First-principles data

compound & symmetry & system & theory & remark & result \\
\hline
InGaZnO4 & P2/m & Os on Ga's site, Ga and Zn ordered in rows, charge +2, spin 1/2, about Cs symmetry, nucleus: In with 6 O at 2.13 to 2.26 Å, 3.68 Å from the atom with the most spin, mean of 2 alike & DFT-HSE06 & the isotropic part lacks core polarization & principal ¹¹⁵In hyperfine value (smallest in size) 14.0 MHz; principal ¹¹⁵In hyperfine value (middle in size) 14.3 MHz; principal ¹¹⁵In hyperfine value (largest in size) 22.4 MHz \\
alpha-quartz silica & P3$_{2}$21, trigonal & ($\mathrm{O_{i}}$ + $\mathrm{C_{Si}}$) complex, charge -1, spin 1/2, about C1 symmetry, nucleus: O with 1 Si at 1.64 Å, part of the defect and with the most spin & r²SCAN on HSE06 geometries & this charge is never the stable one & quadrupole coupling eQVzz/h of ¹⁷O -11.8 MHz; net spin on the atom (in its Voronoi cell) 0.791 electrons \\